With PET-MAD-S 1.6 (machine-learned potential), we obtain for PbHg2MgS4 in I-4 an elastic stiffness c11 of 56.76 GPa, an elastic stiffness c12 of 47.15 GPa, an elastic stiffness c13 of 47.56 GPa, an elastic stiffness c33 of 59.64 GPa, an elastic stiffness c44 of -3.63 GPa and a highest Γ-point phonon frequency of the simulation cell of 319.8 cm⁻¹.

With PET-MAD-S 1.6 (machine-learned potential), we obtain for Fr2AsP2 in Fmmm a V/N of 39 Å³ per atom.